When the (101) surface of Li4WO4 (I4/m) (5.8 Å film) is calculated with DFT (PBEsol), the mean nearest-neighbor separation is 1.905 Å, the extent of the slab's atomic coordinates along the surface normal is 4.877 Å and the smallest interatomic separation is 1.868 Å.

When the (010) surface plane of ordered W0.8Mo0.2 (Fmmm) (4.5 Å thin film) is calculated with DFT (PBEsol), the mean nearest-neighbor separation is 2.572 Å, the extent of the slab's atomic coordinates along the surface normal is 2.086 Å and the smallest interatomic separation is 2.515 Å.

When a two-dimensional structure of PbBrI (P3m1) (number of layers: 1) is calculated with rev-vdW-DF2, the mean nearest-neighbor separation is 3.124 Å, the separation of the outermost nuclei along the surface normal is 3.592 Å and the a is 4.486 Å.

When a two-dimensional structure of HfZrTaSe6 (Cm) (layer count 2) is calculated with PBE+D3(BJ), the mean nearest-neighbor separation is 2.631 Å, the separation of the outermost nuclei along the surface normal is 9.379 Å and the average interlayer spacing is 6.090 Å.

When the (11-20) surface plane of ordered Mg0.8Cd0.2Se (R3m) (6.4 Å thin film) is calculated with DFT (PBE), the mean nearest-neighbor separation is 2.549 Å, the extent of the slab's atomic coordinates along the surface normal is 4.759 Å and the smallest interatomic separation is 2.513 Å.

We ran DFT (PBEsol) on the (100) surface plane of Si2CN4 (Aea2) (5.5 Å thin film) and found that its mean nearest-neighbor separation is 1.465 Å, its extent of the slab's atomic coordinates along the surface normal is 4.203 Å and its smallest interatomic separation is 1.200 Å.

When the (0001) surface plane of hexagonal close-packed nickel (10.0 Å thin film) is calculated with DFT (PBEsol), the mean nearest-neighbor separation is 2.433 Å, the extent of the slab's atomic coordinates along the surface normal is 7.978 Å and the smallest interatomic separation is 2.430 Å.

We ran DFT (PBE) on the (001) surface of orthorhombic PtSi (Pnma) (6.0 Å film) and found that its mean nearest-neighbor separation is 2.424 Å, its extent of the slab's atomic coordinates along the surface normal is 4.922 Å and its smallest interatomic separation is 2.403 Å.

When a two-dimensional structure of Hf3NbS8 is calculated with DFT (PBE), the mean nearest-neighbor separation is 2.524 Å, the separation of the outermost nuclei along the surface normal is 3.192 Å, the a is 6.983 Å, the avg. distance from Hf to its 6 NNs is 2.574 Å and the avg. distance from Nb to its 6 NNs is 2.496 Å.

When the (010) surface plane of silver(II,III) oxide (P21/c) (9.3 Å thin film) is calculated with DFT (PBE), the mean nearest-neighbor separation is 2.030 Å, the extent of the slab's atomic coordinates along the surface normal is 7.964 Å and the smallest interatomic separation is 1.996 Å.

We ran DFT (PBEsol) on the (010) surface plane of TiNbSi4 (Amm2) (7.0 Å thin film) and found that its mean nearest-neighbor separation is 2.466 Å, its extent of the slab's atomic coordinates along the surface normal is 5.747 Å and its smallest interatomic separation is 2.370 Å.

When a two-dimensional structure of TaSnS2Se2 (P2/m) (layer count 2) is calculated with PBE+D3(BJ), the mean nearest-neighbor separation is 2.551 Å, the separation of the outermost nuclei along the surface normal is 9.073 Å and the average interlayer spacing is 5.842 Å.

We ran DFT (PBEsol) on the (100) surface plane of ordered HgS0.2Te0.8 (Imm2) (6.8 Å thin film) and found that its mean nearest-neighbor separation is 2.675 Å, its extent of the slab's atomic coordinates along the surface normal is 5.038 Å and its smallest interatomic separation is 2.490 Å.

When the (11-20) surface of PbGeCSi (R3m) (5.8 Å film) is calculated with DFT (PBE), the mean nearest-neighbor separation is 2.091 Å, the extent of the slab's atomic coordinates along the surface normal is 4.717 Å and the smallest interatomic separation is 1.767 Å.

We ran DFT (PBE) on the (11-20) surface plane of Mg2CdZnS4 (P3m1) (8.1 Å thin film) and found that its mean nearest-neighbor separation is 2.383 Å, its extent of the slab's atomic coordinates along the surface normal is 6.748 Å and its smallest interatomic separation is 2.263 Å.

When the (010) surface of Ti3MoN2 (Imm2) (8.3 Å film) is calculated with r2SCAN meta-GGA, the mean nearest-neighbor separation is 2.021 Å, the extent of the slab's atomic coordinates along the surface normal is 6.499 Å and the smallest interatomic separation is 1.958 Å.